We ran WC on Au5Sn [C2/m] and found that its enthalpy of formation is -0.1 eV atom⁻¹. Experimentally, Au5Sn (ζ′, hcp, R32) has a formation enthalpy of -34.8 kJ/mol. We ran r2SCAN+D3(BJ) on a 2D slab of WMoS2Te2 [P2/m] (1-layer) and found that its enthalpy of formation is -0.4 eV atom⁻¹. When BaY4In5 [P4/mmm] is calculated with PET-MAD-S 1.6 (machine-learned potential), the enthalpy of formation is -0.6 eV atom⁻¹. When Sr6AlInO2 [Fm-3m] is calculated with HSE (remark: doubtful: it includes the strain energy of another functional's geometry), the enthalpy of formation is -1.3 eV atom⁻¹. We ran GGA-PBEsol on SrYCuSe3 [Cmcm] and found that its enthalpy of formation is -1.6 eV atom⁻¹. We ran r²SCAN on Y2Pt10AlGa3 [Amm2] and found that its enthalpy of formation is -1.0 eV atom⁻¹. We ran GGA-PBEsol on Ta2CoNi5Al4 [I4/mmm] and found that its enthalpy of formation is -0.5 eV atom⁻¹. We ran DFT-LDA on CsClF2 [Pnnm] (remark: doubtful: it includes the strain energy of another functional's geometry) and found that its enthalpy of formation is -1.9 eV atom⁻¹. We ran HSE on Ca3Y3AsP2S3 [Cm] and found that its enthalpy of formation is -2.0 eV atom⁻¹. When Au2Sn2Sb [Cmc2_1] is calculated with HSE (remark: doubtful: it includes the strain energy of another functional's geometry), the enthalpy of formation is 0.0 eV atom⁻¹. We ran r2SCAN+rVV10 on AlGa3Te10 [Cm] and found that its enthalpy of formation is -0.3 eV atom⁻¹. We ran MS2 on a sheet of PoBiBr [P3m1] (1 layer) (remark: doubtful: it includes the strain energy of another functional's geometry) and found that its enthalpy of formation is -0.4 eV atom⁻¹.